{"formula": "Mo Σ5 (001) twist GB (bcc) with F", "case": "area per solute atom of 0.99 nm²", "xc": "r2SCAN", "remark": "not checked against measurements", "surface segregation energy from a substitutional site in bulk Mo, solute at its most stable site on either fracture surface (negative if bound) [eV]": -5.64}